Simulation summary

| compound | space group | system | theory | remark | result |
|---|---|---|---|---|---|
| MgLi₂Br₄ | Cmmm, orthorhombic | Sc on the Mg site | r2SCAN with HSE06 band edges | - | emission FWHM at 300 K for hole capture in charge state 0 0.49 eV |
| NbCu₃Se₂S₂ | Cmm2, orthorhombic | Tb on the Cu site, 4c site (0.25, 0.25, 0.48) | r2SCAN with HSE06 band edges | further charges may be stable | emission linewidth at 300 K for electron capture by the +2 charge state 0.21 eV |
| pyrite-type RuS₂ | - | Br on the S site | r2SCAN with HSE06 band edges | further charges may be stable | emission FWHM at 300 K for hole capture in charge state 0 0.26 eV |
| Ga₄LaNaS₈ | Fddd, orthorhombic | S vacancy, Wyckoff position 32h (0.0, 0.0, 0.58) | r2SCAN with HSE06 band edges | further charges may be stable | emission linewidth at 300 K for electron capture by the +1 charge state 0.55 eV |
| alpha-Al2O3 | R-3c | B on O's site | r2SCAN with HSE06 band edges | further charges may be stable | emission FWHM at 300 K for hole capture in charge state +1 0.88 eV |
| triclinic V₂Mg₂O₇ | - | O interstitial | r2SCAN with HSE06 band edges | - | emission FWHM at 300 K for hole capture in charge state -2 0.65 eV |
| β-Si3N4 | P63/m | In on Si's site | DD-RSH-CAM | further charges may be stable | emission linewidth at 300 K for electron capture by the 0 charge state 0.72 eV |
| ZrMg₆O₈ | Fm3̄m, cubic | O vacancy, site multiplicity 24, Wyckoff letter e, coordinates 0.24 0 0 | r2SCAN with HSE06 band edges | The perfect crystal gains by a distortion that a defect or a carrier set off in another calculation, so it is probably unstable at 0 K, and these numbers are for the undistorted form | emission linewidth at 300 K for electron capture by the +2 charge state 0.73 eV |
| UO₃ | Pm3̄m, cubic | interstitial Li atom | r2SCAN with HSE06 band edges | The perfect crystal gains by a distortion that a defect or a carrier set off in another calculation, so it is probably unstable at 0 K, and these numbers are for the undistorted form | emission FWHM at 300 K for hole capture in charge state 0 0.49 eV |
| ErPO4 | I41/amd | N on O's site | r2SCAN with HSE06 band edges | - | emission linewidth at 300 K for electron capture by the 0 charge state 0.76 eV |
| NbLi₃O₄ | P2/c, monoclinic | Mg on the Li site, site multiplicity 2, Wyckoff letter e, coordinates 0 0.63 0.25 | r2SCAN with HSE06 band edges | - | emission FWHM at 300 K for hole capture in charge state 0 0.73 eV |
| hexagonal tungsten bronze-type AlF₃ | - | Mg on the Al site, Wyckoff position 4a (0, 0, 0) | r2SCAN with HSE06 band edges | further charges may be stable | emission linewidth at 300 K for electron capture by the 0 charge state 0.94 eV |
| ZnMg₃Se₄ | P4̄3m, cubic | Zn vacancy | r2SCAN+rVV10 with HSE06 band edges | - | emission linewidth at 300 K for electron capture by the -1 charge state 0.41 eV |
| ZnCa₅O₆ | C2/m, monoclinic | Ni on the Zn site | r2SCAN with HSE06 band edges | - | emission linewidth at 300 K for electron capture by the +1 charge state 0.77 eV |
| CdCON2H4Cl2 | P-1 | In on Cd's site | r2SCAN+rVV10 with HSE06 band edges | further charges may be stable | emission FWHM at 300 K for hole capture in charge state -1 0.67 eV |
| ZnHgMg₂Se₄ | I4̄2m, tetragonal | Li on the Hg site | r2SCAN+rVV10 with HSE06 band edges | further charges may be stable | emission linewidth at 300 K for electron capture by the 0 charge state 0.44 eV |
| TiBa₂S₄ | P2₁/m, monoclinic | Ba interstitial | r2SCAN+rVV10 with HSE06 band edges | further charges may be stable | emission FWHM at 300 K for hole capture in charge state +1 0.40 eV |
| Bi₂WO₁₀Te₂ | C2/c, monoclinic | Te-on-W antisite defect | r2SCAN+rVV10 with HSE06 band edges | - | emission linewidth at 300 K for electron capture by the +1 charge state 0.64 eV |
| AlGa₃N₄ | Cm, monoclinic | Al vacancy | r2SCAN with HSE06 band edges | - | emission linewidth at 300 K for electron capture by the 0 charge state 0.38 eV |
| BeGeAs2 | I-42d | interstitial As | r2SCAN with HSE06 band edges | - | emission FWHM at 300 K for hole capture in charge state -1 0.24 eV |
| brannerite-type CdV2O6 | C2/m | N on O's site, site 4i at 0.33 0 0.87 | r2SCAN with HSE06 band edges | - | emission linewidth at 300 K for electron capture by the 0 charge state 0.64 eV |
| monoclinic HfO2 | P21/c | Nb on Hf's site | r2SCAN with HSE06 band edges | - | emission FWHM at 300 K for hole capture in charge state 0 0.60 eV |
| Mg₂B₂₄C | P4̄n2, tetragonal | Al on the C site | r2SCAN with HSE06 band edges | further charges may be stable | emission FWHM at 300 K for hole capture in charge state -1 0.38 eV |
| post-perovskite MgGeO3 | Cmcm | Ge vacancy | r2SCAN with HSE06 band edges | further charges may be stable | emission linewidth at 300 K for electron capture by the -3 charge state 0.77 eV |
| Cd₂OSe | I4̄2d, tetragonal | Se interstitial | r2SCAN with HSE06 band edges | further charges may be stable | emission FWHM at 300 K for hole capture in charge state 0 0.32 eV |
| CaOHCl | P6₃mc, hexagonal | N on the O site | r2SCAN with HSE06 band edges | - | emission FWHM at 300 K for hole capture in charge state -1 0.61 eV |
| Mg3Nb2O8 | Cmce | F on O's site, site 16g at 0.24 0.12 0.49 | r2SCAN with HSE06 band edges | further charges may be stable | emission FWHM at 300 K for hole capture in charge state 0 0.76 eV |
| Mg4Se3S | Pmn21 | Er on Mg's site, site 4b at 0.24 0.67 0.0 | r2SCAN+rVV10 with HSE06 band edges | further charges may be stable | emission FWHM at 300 K for hole capture in charge state 0 0.54 eV |
| MgZnSe2 | Pmn21 | Mg vacancy | r2SCAN+rVV10 with HSE06 band edges | - | emission linewidth at 300 K for electron capture by the -1 charge state 0.35 eV |
| RhSF | P3m1, trigonal | O on the F site | r2SCAN+rVV10 with HSE06 band edges | - | emission linewidth at 300 K for electron capture by the 0 charge state 0.29 eV |
| Sr2CaMoO6 | P21/c | Tm on Ca's site | r2SCAN with HSE06 band edges | further charges may be stable; Its formation energy is below zero at every Fermi level, so either the crystal takes up this defect in bulk, or a competing phase that would limit it isn't listed | emission FWHM at 300 K for hole capture in charge state 0 0.60 eV |
| YScO2Se | P21/m | N on Se's site | r2SCAN with HSE06 band edges | further charges may be stable | emission linewidth at 300 K for electron capture by the 0 charge state 0.51 eV |